Simulation summary

SnFBr (P2<sub>1</sub>/m), 2D slab, 2L / HSE06 / computed band gap E<sub>g</sub>: 4.29 eV
AgCuNiSn (R-3m), (10-10) surface, 5.0 Å film / HSE06 / computed band gap E<sub>g</sub>: 0.00 eV
Sr2ScNbO6 (P21/c) / HSE06 / computed band gap E<sub>g</sub>: 4.63 eV
RuTa<sub>2</sub>(1 0 1) slab (P4/mmm), 12.1 Å slab / r2SCAN+SOC / computed band gap E<sub>g</sub>: 0.00 eV
IrMoTaTi (F-43m) / BEEF-vdW / computed band gap E<sub>g</sub>: 0.00 eV
AgCsTeS<sub>3</sub> (P2<sub>1</sub>/c) / LDA / computed band gap E<sub>g</sub>: 1.45 eV [observed: AgCsTeS3 (β-KAgTeS3 type): band gap 2.4 eV]
cubic RuSrO<sub>3</sub> (Pm-3m) / LDA / computed band gap E<sub>g</sub>: 0.00 eV [observed: RuSrO3 (Pnma): band gap 0 eV (a metal, no gap)]
Cd<sub>3</sub>Ni(1 1 1) slab (Pm-3m), 7.1 Å slab / PBEsol / computed band gap E<sub>g</sub>: 0.00 eV
CrNbSi(10-10) slab (P-62m), 11.4 Å slab / HSEsol / computed band gap E<sub>g</sub>: 0.00 eV
ordered Rb<sub>0.5</sub>K<sub>0.5</sub>SbS<sub>2</sub>(1 0 0) slab (C2), 11.4 Å slab / PBEsol / computed band gap E<sub>g</sub>: 1.63 eV
Ti3FeN (Cmcm), (110) surface, 5.7 Å film / r2SCAN+rVV10 / computed band gap E<sub>g</sub>: 0.00 eV
MgAg3Ga3 (R-3m), (10-11) surface, 12.6 Å film / HSE06 / computed band gap E<sub>g</sub>: 0.00 eV
Ba5SrZrO8 (Immm) / evGW0@PBEsol / computed band gap E<sub>g</sub>: 4.37 eV
SiAsS (P-1), sheet, 2 layers / HSE03 / computed band gap E<sub>g</sub>: 2.03 eV
Rb<sub>2</sub>TeO<sub>2</sub>F<sub>4</sub>(1 0 1) slab (I4/m), 15.3 Å slab / HISS+SOC / computed band gap E<sub>g</sub>: 6.43 eV
ordered Hg<sub>0.25</sub>Zn<sub>0.75</sub>Se(11-20) slab (P3m1), 4.1 Å slab / HSE06 / computed band gap E<sub>g</sub>: 3.18 eV
Hg<sub>2</sub>SnCdSe<sub>4</sub> (Pmn2<sub>1</sub>) / HSE06 / computed band gap E<sub>g</sub>: 1.36 eV
MnTa<sub>4</sub>Si(1 0 1) slab (P4/mcc), 7.8 Å slab / r²SCAN / computed band gap E<sub>g</sub>: 0.00 eV
CoTaNbSe6 (Cm) / LDA / computed band gap E<sub>g</sub>: 0.00 eV
Pt3GeBi5, (10-10) film, about 11 Å thick (on the ordered crystal's own axes), with As for the outermost Bi / HSE06 / computed band gap E<sub>g</sub>: 0.00 eV
Ni<sub>3</sub>Co<sub>4</sub>Ru(1 1 0) slab (Pmm2), 8.1 Å slab / HSE06 / computed band gap E<sub>g</sub>: 0.00 eV
H<sub>6</sub>Cd<sub>2</sub>SeSBr<sub>6</sub> (P1) / GW (G₀W₀@r2SCAN) / computed band gap E<sub>g</sub>: 4.57 eV
IrCr (Cmmm) / HSE03 / computed band gap E<sub>g</sub>: 0.00 eV
Ag<sub>4</sub>NiSc<sub>5</sub>(1 1 0) slab (P4/mmm), 4.6 Å slab / HSE06 / computed band gap E<sub>g</sub>: 0.00 eV
Pd<sub>2</sub>Nb(1 0 0) slab (I4/mmm), 6.7 Å slab / HSE06 / computed band gap E<sub>g</sub>: 0.00 eV
Mg<sub>3</sub>Sr<sub>4</sub>, (110) surface slab, thickness of about 9 Å, with substitution of the outermost Mg by Al / HSE06 / computed band gap E<sub>g</sub>: 0.00 eV
PtNi<sub>3</sub>Si<sub>8</sub> (Pm-3m) / r²SCAN / computed band gap E<sub>g</sub>: 0.00 eV
Ti<sub>3</sub>Nb<sub>2</sub>ZrGe<sub>2</sub>Si (Amm2) / r²SCAN / computed band gap E<sub>g</sub>: 0.00 eV
Ba5RhAu2 (Pbam) / HSE06 / computed band gap E<sub>g</sub>: 0.00 eV
AlHf<sub>4</sub>P(1 0 0) slab (I422), 9.8 Å slab / HISS / computed band gap E<sub>g</sub>: 0.00 eV
Ga<sub>5</sub>CrTi<sub>6</sub> (Immm) / r²SCAN / computed band gap E<sub>g</sub>: 0.00 eV
Au<sub>4</sub>Fe, (101) surface slab, ≈8-Å-thick layer, film plane {551} in the underlying cubic frame, outermost Au exchanged for Cu / LDA / computed band gap E<sub>g</sub>: 0.00 eV